We ran PET-OMat-S (machine-learned potential) on cubic V3Mo5 in Im-3m (remark: without LO-TO splitting) and found that its top optical phonon is 287 cm⁻¹.
We ran MACE-MPA-0 (machine-learned potential) on trigonal SnGe6C in P3m1 (ε_[0001] = +1.5%, uniaxial) and found that its energy relative to the unstrained cell is 1.369 meV/atom and its uniaxial stress, positive in tension is 1.339 GPa.
When Cu4ZrS4 in I-42m (+1.6% biaxial strain in the (110) plane) is calculated with r2SCAN, the energy relative to the unstrained cell is 4.057 meV/atom and the mean in-plane stress, positive in tension is 2.154 GPa.
We ran r2SCAN on tetragonal Ca3LaFe4C4 in I4mm (under biaxial strain of -0.5% in the (100) plane) and found that its lowest optical phonon at the zone centre (negative if imaginary) is 87.60 cm⁻¹.
When hexagonal BaPdSn in P63/mmc is calculated with PBEsol, the lowest optical phonon at the zone centre (negative if imaginary) is 47.64 cm⁻¹, the resistivity from phonons at 300 K (in the basal plane) is 55.06 μΩ cm, the resistivity from phonons at 300 K (along c) is 201.8 μΩ cm, the electron-phonon coupling constant λ is 0.880 and the electrons' mean free path at 300 K is 2.368 nm.
We ran WC on tetragonal CuInSn in P42/mmc (remark: doubtful: it includes the strain energy of another functional's geometry) and found that its energy relative to the F-43m structure is -1.73 meV/atom.
We ran r2SCAN0+SOC on Hg4SSe3 in R3m (remark: doubtful: the k-mesh, or the interpolation on it, may be too coarse) and found that its theoretical smallest direct gap is 0.451 eV.
We ran r2SCAN on rhombohedral In4AlN2As3 in R3m and found that its density is 5.644 g/cm³, its mean distance to the nearest neighbour is 2.354 Å, its lattice constant a is 3.907 Å, its lattice constant c is 49.34 Å and its mean distance from the In site to its first shell of neighbours is 2.439 Å.
When orthorhombic BaTe3 (barium tritelluride) in Cmcm is calculated with PET-OMAD-S (machine-learned potential) (remark: doubtful: it relaxed to a cell whose proportions differ from the given one's by over 8%), the volume is 37 Å³ per atom.
We ran LDA (VWN) on tetragonal K2InH5 in P4/mmm and found that its mean electron mass is 0.39 electron masses.
We ran HSE06 on hexagonal PdAl2 in P-62m and found that its lowest optical phonon at the zone centre (negative if imaginary) is 18.63 cm⁻¹.
When ScAuIn5 in P4/mmm is calculated with HSE06 (remark: doubtful: the k-mesh, or the interpolation on it, may be too coarse), the density of states within about 0.2 eV of the Fermi level is 0.362 states/eV per atom.
When TaZr2Te6 in P-3m1 is calculated with r2SCAN+rVV10, the energy of formation is -0.8 eV per atom.
We ran r2SCAN on trigonal Zr6CN5 in P-31m and found that its resistivity from phonons at 300 K (in the basal plane) is 32.10 μΩ cm, its resistivity from phonons at 300 K (along c) is 20.72 μΩ cm, its electron-phonon coupling constant λ is 0.436 and its electrons' mean free path at 300 K is 7.994 nm.
We ran LDA on CuZn2BS4 in I-4 and found that its mean electron mass is 0.23 electron masses.
We ran r2SCAN on tetragonal LaBiV2O8 in I-4m2 and found that its transverse speed of sound in a polycrystal is 2.547 km/s and its elastic Debye temperature is 348.1 K.
When rhombohedral In2GaAl2N5 in R3m (ε_[1-100] = +2%, uniaxial) is calculated with PBEsol, the volume is 13 Å³ per atom.
When monoclinic SrPbCdO2ICl in Cm is calculated with HSE06, the theoretical band gap is 3.7 eV.
We ran GFN1-xTB (tight binding) on hexagonal Ge3SiC4 in P-6m2 (remark: doubtful: it relaxed to a cell whose proportions differ from the given one's by over 8%) and found that its volume is 18 Å³ per atom.
We ran PET-OMat-S (machine-learned potential) on NbSi2C3 in Imm2 (remark: without LO-TO splitting) and found that its top optical phonon is 754 cm⁻¹.
We ran HISS+SOC on Cd2Si2PAs3 in C2 and found that its theoretical band gap is 2.0 eV.
We ran PBEsol on triclinic CdAl2SeTe3 in P1 (ε_[010] = +1.5%, uniaxial) and found that its volume is 30 Å³ per atom.
When orthorhombic NbSi in Pnma is calculated with r2SCAN-L, the energy of formation is -0.5 eV per atom.
When rhombohedral ScInS2 in R-3m (under biaxial strain of -0.5% in the (0001) plane) is calculated with MACE-MPA-0+D3(BJ) (machine-learned potential), the volume is 22 Å³ per atom.